DFT results

| formula | space group | functional | bulk elastic modulus [GPa] |
|---|---|---|---|
| La₄Pd₁₂Sn | Im3̄m | r²SCAN | 119 |
| CaAuAs | P6₃/mmc | r²SCAN | 69 |
| Ca₂MgPd₄P₃ | P4̄m2 | r²SCAN | 106 |
| ZrNi3Si2 | C2/m | r²SCAN | 192 |